Within r2SCAN+rVV10, VLiNa2O4 (space group No. 7) is found to have a volumetric mass density of 2.72 g/cm³, a formation energy with respect to competing phases of 0 meV/atom and a cohesive energy Ec of 4.96 eV atom⁻¹.